rhombohedral ordered Ga0.5Al0.5Sb [R3m]
functional: HSE06+D3
mean atomic volume: 27.9 Å^3/atom

cubic HoY3N4 [Pm-3m]
functional: r²SCAN
remark: 4f moments left out
total magnetic moment per atom: 0.00 μB/atom

ScTc [Pmma]
functional: r²SCAN
calculated energy band gap: 0.00 eV

tetragonal ScTiAs [P4/nmm]
functional: r²SCAN
shear modulus μ: 69 GPa
Young's modulus E: 171 GPa